- Zr3N4 (zirconium(IV) nitride) in R-3m, (0001) plane strained biaxially by +1.6%, remaining dimensions unchanged: DD-RSH-CAM theoretical bandgap energy 2.02 eV; vs experimental value: unstrained Zr3N4 (phase not stated): band gap = 2.2 eV (approximate value)
- Al4PAs2Sb in Pmm2: PET-MAD-S 1.6 (machine-learned potential) Debye temperature derived from elastic moduli 373.2 K
- VNi intermetallic in P4/mmm: PET-OMat-S (machine-learned potential) atomic volume 11.9 Å³/atom
- Cd6TeSe5 in P31m: PET-MAD-S 1.6 (machine-learned potential) G_H 13.90 GPa, Hill Young's modulus E_H 37.83 GPa, maximum zone-centre vibrational frequency of the computational cell 184.5 cm-1, energy of mixing ΔE_mix (reference states: CdSe and CdTe, both in space group P63mc) 5.857 meV per atom, Poisson's ratio (Hill) 0.361, longitudinal sound speed in the polycrystalline material 3.395 km/s
- indium gallium aluminum nitride InGaAl4N6 in P3m1: r2SCAN atomic volume 11.4 Å³/atom
- ordered CsVBr2.5Cl0.5 in Amm2: vdW-DF2 (remark: not the ground state) ΔH_f -1.62 eV atom⁻¹
- TiCo2In intermetallic in Fm-3m: PBEsol+DMFT largest screened d-shell local moment in the paramagnetic phase 0.475 Bohr magnetons, largest instantaneous d-shell magnetic moment 1.594 Bohr magnetons, quasiparticle mass enhancement 1/Z 1.960
- silver gallium silicide AgGaSi5 in P4/mmm: HSE06 atomic volume 16.8 Å³/atom